| Crystal | Space group | Case | Method | Result |
|---|---|---|---|---|
| PdNi3Ge4 | #6 | +3% uniaxial strain along [010] | DFT (PBE) | longest Ni bond length in the first coordination shell 2.903 Å; average transverse strain -1.139 % |
| PtNiGeSi | #31 | -3% uniaxial strain along [010] | DFT (PBEsol) | longest Ni bond length in the first coordination shell 2.892 Å; average transverse strain 1.233 % |
| Co2Ni5 | #71 | +2% uniaxial strain along [100] | DFT (PBEsol) | longest Ni bond length in the first coordination shell 2.490 Å; average transverse strain -0.585 % |
| LaNiAl2 | #65 | -0.75% biaxial strain in the (001) plane | DFT (PBEsol) | longest Ni bond length in the first coordination shell 2.492 Å; out-of-plane strain ε_⊥ for the (001) orientation 0.521 % |
| PdNiGe2 | #11 | -1.5% biaxial strain in the (001) plane | DFT-LDA | longest Ni bond length in the first coordination shell 2.884 Å; out-of-plane strain ε_⊥ for the (001) orientation 1.940 % |
| Pt2Mo-type VNi2 | #71 | - | DFT (PBEsol) | longest Ni bond length in the first coordination shell 2.521 Å |
| FeNiB2 | #38 | -2% uniaxial strain along [010] | DFT (PBEsol) | longest Ni bond length in the first coordination shell 2.124 Å; average transverse strain 0.626 % |
| Pt2Ni2GeSi3 | #6 | -1.6% biaxial strain in the (100) plane | DFT (PBE) | longest Ni bond length in the first coordination shell 2.897 Å; out-of-plane strain ε_⊥ for the (100) orientation 1.490 % |